First-principles data

Within PBEsol on r2SCAN+rVV10 geometries, a freestanding Hf0.5Zr0.5O2 membrane with (101) faces and 5 cation layers, derived from the tetragonal P42/nmc polymorph (indexed on a 3.6 × 3.6 × 5.2 Å cell, Hf and Zr in alternate planes, with 1 × (3 O replaced by 2 N) on each face per 45 Å² cell) (remark: not checked against measurements) is found to have an energy of the crystal that it was cut from relative to the bulk monoclinic (P21/c) phase of 106.6 meV per cation. Within r2SCAN+rVV10, a freestanding (111)-oriented HfO2 thin film 2 cation layers thick, cut from the ferroelectric orthorhombic Pca2_1 phase (bulk P ∥ c, clean slab) (remark: not checked against measurements) is found to have an energy of the crystal that it was cut from relative to the bulk monoclinic (P21/c) phase of 44.8 meV per cation and a vacuum level at the polarization's positive face minus that at its negative face of -0.82 eV. a freestanding ZrO2 membrane with (112) faces and 8 cation layers, derived from the tetragonal P42/nmc polymorph (Miller indices referred to a 3.6 × 3.6 × 5.2 Å cell, 3 NH3 adsorbed per 37 Å² surface cell on each side) was studied in r2SCAN on r2SCAN+rVV10 geometries (remark: not checked against measurements), where its energy of the crystal that it was cut from relative to the bulk monoclinic (P21/c) phase equals 79.8 meV per cation.